Computed values

Crystal, Symmetry, Method, Result
Li2Br3O2(ClO2), "P1, #1", DFT-r2SCAN, high-frequency dielectric constant 3.26
Pb2SiSe4, "Pnma, #62", DFT-r2SCAN, high-frequency dielectric constant 9.28
CaAg2(CN)4, "P2/m, #10", DFT-r2SCAN, high-frequency dielectric constant 3.07; wavenumber of the lowest optical phonon at the Γ point 28 1/cm; highest zone-centre vibrational frequency including the LO shift 2237 1/cm
NbO2(ClO2), "Cm, #8", DFT-r2SCAN, high-frequency dielectric constant 4.06